Computed values

* ordered Mg0.5Zn0.5F2 [P-42_1m]: GGA-PBE energy of formation -2.90 eV per atom
* SnSeTe [Pm]: PBE+D3(BJ) energy of formation -0.23 eV per atom
* Hf2Si4C3Ge3 [P3m1]: GGA-PBEsol energy of formation 0.08 eV per atom
* CaSnPbCl6 [P312]: GGA-PBEsol energy of formation -1.52 eV per atom
* NaH [Fm-3m]: GGA-PBE energy of formation -0.19 eV per atom [measured: formation enthalpy = -12.8 kcal/mol (298 K)]
* Pb2TiSnO6 [P4/mmm]: DFT-LDA energy of formation -2.16 eV per atom
* PdIn3 [Immm]: MACE-MPA-0 (machine-learned potential) energy of formation -0.25 eV per atom
* AgPbSn [Fmmm]: GGA-PBEsol energy of formation -0.01 eV per atom
* ordered In0.75Ga0.25N [Pm]: MACE-MPA-0+D3(BJ) (machine-learned potential) energy of formation -0.16 eV per atom
* Cs2Ca2Cl5Br [Cmmm]: GGA-PBEsol energy of formation -2.30 eV per atom
* Pb2ZrTiO6 [R3m]: r²SCAN (remark: doubtful: it includes the strain energy of another functional's geometry) energy of formation -2.66 eV per atom
* TiTaSi4 [F222]: PBE+SOC (remark: doubtful: it includes the strain energy of another functional's geometry) energy of formation -0.50 eV per atom
* Fe3CoB4 [Pm]: PET-OMat-S (machine-learned potential) energy of formation -0.36 eV per atom
* ScTaO4 [P-4m2]: revTPSS (remark: doubtful: it includes the strain energy of another functional's geometry) energy of formation -3.03 eV per atom
* Zn7S6Se [R3m]: GGA-PBE energy of formation -0.78 eV per atom
* Be2Ti3FeC [Fd-3m]: GGA-PBE energy of formation -0.39 eV per atom
* HfTiMo2S8 [C2/m]: r²SCAN energy of formation -1.10 eV per atom
* InGa3Al3P7 [Cm]: rSCAN (remark: doubtful: it includes the strain energy of another functional's geometry) energy of formation -0.59 eV per atom
* ordered Hg0.5Mg0.5Se [P3m1], ordered P3m1 structure with 38% unlike-atom pairs: SevenNet-l3i5 (machine-learned potential) energy of formation -0.71 eV per atom
* Pb2CdTe3 [P-3m1]: MACE-MPA-0 (machine-learned potential) energy of formation -0.39 eV per atom
* BaFe4Cu5Sn4 [I4/mcm]: GGA-PBE energy of formation -0.05 eV per atom
* Sc4GaAl3N8 [Pm]: GGA-PBEsol energy of formation -1.50 eV per atom
* TiIrSi4 [R-3m]: GGA-PBEsol energy of formation -0.44 eV per atom
* Ti2TaCo3 [P4/mmm]: GGA-PBEsol energy of formation -0.33 eV per atom